Calculated properties

Compound	Symmetry	Method	Result
La₁₆In₁₄HfRuO₄₈	P1̄	r2SCANh	calculated Eg^SOC 2.06 eV; density 7.29 g/cc; energy relative to competing phases 15 meV atom⁻¹
Pb₁₆PdZr₄Ti₁₁O₄₈	Fmm2	r2SCANh	calculated Eg^SOC 2.29 eV; density 8.00 g/cc
Rb4Sr2Ta3NbO14	Amm2	HSE06	calculated Eg^SOC 3.25 eV
Rb₄La₄Ta₆ReSbO₂₈	P1	r2SCANh	calculated Eg^SOC 1.24 eV; energy relative to competing phases 50 meV atom⁻¹
LiCaMg₄Cr₄Si₅O₂₀(AsO₄)	I4̄c2	r2SCAN+U	calculated Eg^SOC 3.54 eV
Mg₃₁Zn₈GeO₄₀	P4/m	HSE06	calculated Eg^SOC 2.92 eV
In₁₄Ga₁₃Sb₂P₂₇	R3	r2SCANh	calculated Eg^SOC 1.08 eV; density 4.55 g/cc; energy relative to competing phases 75 meV atom⁻¹
In₁₆Sn₁₆O₅₅Se	P4̄3m	HSE06	calculated Eg^SOC 2.02 eV